Simulation summary

- Ga2MgTe4 (I-4), point defect Bi_Mg, 1 of 5 replaced: HSE06 (remark: doubtful: a missing or small moment may come from starting with too little spin, or none) calculated widest gap near the Fermi level 1.583 eV, calculated gap between filled and empty levels 0.000 eV
- Co8V5 (10-11) surface (R-3m), film thickness 3.9 Å: r2SCAN (remark: doubtful) work function 4.4 eV
- FeSi-type RuSi (P213), Li substituting for Si, 1 in 16: WC (remark: doubtful: it includes the strain energy of another functional's geometry) substitution energy 1.6 eV
- Ba2SrMg (P4/mmm), Ca substituting for Mg, 1 in 8: SevenNet-l3i5 (machine-learned potential) substitution energy 0.2 eV
- ordered In0.5Ga0.5As0.375Sb0.625 (P1), point defect V_Ga^0 (site 3 of 4), vs. pure elements, 32 atoms/cell: PBEsol (remark: doubtful) formation energy 2.0 eV
- CuRu3Ti4 (Fmmm): SCAN+rVV10 (remark: doubtful: it includes the strain energy of another functional's geometry) formation energy -0.7 eV per atom
- ordered In0.375Ga0.125Al0.5Sb0.375As0.625 (Pm): MACE-MPA-0 (machine-learned potential) volume 28 Å³ per atom
- MoNb2Ge6 (C222): PBEsol lowest optical phonon at the zone centre (negative if imaginary) 105.9 cm⁻¹